We ran TASK on the Ba-Zr-Rh-Al compound BaZrRhAl (F-43m) (remark: doubtful: so small a gap may close between the k-points) and found that its calculated band gap is 0.0 eV.
When Cd2HgS2Te (Imm2) is calculated with WC, the calculated band gap is 0.0 eV.